Compound & Symmetry & Theory & Result \\
\hline
orthorhombic Be2N3P & Cmc2_1, no. 36 & DFT-HSE06 & calculated least direct gap 5.19 eV; density 3.26 g/cm³ \\
orthorhombic As2Fe6P & Amm2, no. 38 & DFT-r2SCAN & formation energy -0.10 eV/atom \\
monoclinic Li3O5Ti2 & Cm, no. 8 & r2SCAN+U & density 3.67 g/cm³; energy above competing phases 5 meV/atom \\
orthorhombic K3Se4V & Pnma, no. 62 & r2SCAN+rVV10 & density 3.34 g/cm³; energy above competing phases -60 meV/atom; cohesive energy 3.57 eV/atom \\
trigonal Cl6TcV & P-31c, no. 163 & r2SCAN+U+rVV10 & largest atomic moment 2.30 μB; magnetisation 0.00 T; lead of parallel spins over the best other order -78 meV per magnetic atom \\
rhombohedral AgIn2Pd3Zr2 & R3m, no. 160 & DFT-r2SCAN & density 9.59 g/cm³; cohesive energy 4.53 eV/atom; states at Fermi level 0.59 per eV per atom \\
rhombohedral Co2GeMn2 & R-3m, no. 166 & DFT-r2SCAN & volume 12.2 Å³/atom \\
orthorhombic Al5Ni2Sc & Immm, no. 71 & DFT-PBE & density 3.90 g/cm³; energy above competing phases 87 meV/atom; cohesive energy 4.34 eV/atom; states at Fermi level 0.33 per eV per atom \\